Simulation summary

Task: estimate the r2SCAN+rVV10, from the optical spectrum result for ZrNbS4 [P-3m1, #164].
Answer: ħω_p (Drude) 2.21 eV

Task: estimate the r2SCAN+rVV10 result for SnBiPS [Pmn21, #31].
Answer: rigidity modulus 15 GPa and Young's modulus (Y) 39 GPa